Calculations on Pd₂Ga₃ in P-3m1, No. 164 with PBEsol, Reuss's bound at 300 K yield a Reuss bulk modulus at 300 K by PBEsol of 114.2 GPa.
With PBEsol, Reuss's bound at 300 K, we obtain for Sm₃Er₃Tl₂ in Im-3m, No. 229 a Reuss bulk modulus at 300 K by PBEsol of 50.5 GPa.
With PBEsol, Reuss's bound at 300 K, we obtain for Li₄MnZr₂Cl₁₂ in Cmmm, No. 65 a Reuss bulk modulus at 300 K by PBEsol of 16.2 GPa.
Calculations on MgTl in R-3m, No. 166 with PBEsol, Reuss's bound at 300 K yield a Reuss bulk modulus at 300 K by PBEsol of 35 GPa.
Calculations on TbLuW₂C₃ in Cm, No. 8 with PBEsol, Reuss's bound at 300 K yield a Reuss bulk modulus at 300 K by PBEsol of 173 GPa.
Calculations on YRuSi in Pnma, No. 62 with PBEsol, Reuss's bound at 300 K yield a Reuss bulk modulus at 300 K by PBEsol of 137.3 GPa.
Calculations on NbIr3 in Pm-3m with PBEsol, Reuss's bound at 300 K yield a Reuss bulk modulus at 300 K by PBEsol of 337 GPa.
With PBEsol, Reuss's bound at 300 K, we obtain for Hf6Al7 in R-3m a Reuss bulk modulus at 300 K by PBEsol of 118.9 GPa.
With PBEsol, Reuss's bound at 300 K, we obtain for Ni3Al7 in Im-3m a Reuss bulk modulus at 300 K by PBEsol of 117.8 GPa.
Calculations on NaLi₂Br₃ in P-3m1, No. 164 with PBEsol, Reuss's bound at 300 K yield a Reuss bulk modulus at 300 K by PBEsol of 22 GPa.
Calculations on Mo₅GaGe₂ in I4/mcm, No. 140 with PBEsol, Reuss's bound at 300 K yield a Reuss bulk modulus at 300 K by PBEsol of 222.4 GPa.
With PBEsol, Reuss's bound at 300 K, we obtain for LaY₃ in Pm-3m, No. 221 a Reuss bulk modulus at 300 K by PBEsol of 36.9 GPa.
Calculations on Ta₂AuBe₂ in P4/mbm, No. 127 with PBEsol, Reuss's bound at 300 K yield a Reuss bulk modulus at 300 K by PBEsol of 196.7 GPa.
Calculations on Ti₂Mo₂SnC₃ in P3m1, No. 156 with PBEsol, Reuss's bound at 300 K yield a Reuss bulk modulus at 300 K by PBEsol of 218 GPa.
With PBEsol, Reuss's bound at 300 K, we obtain for HgInSbTe in R3m a Reuss bulk modulus at 300 K by PBEsol of 40.7 GPa.
With PBEsol, Reuss's bound at 300 K, we obtain for NaCl-type zirconium monoarsenide a Reuss bulk modulus at 300 K by PBEsol of 124 GPa.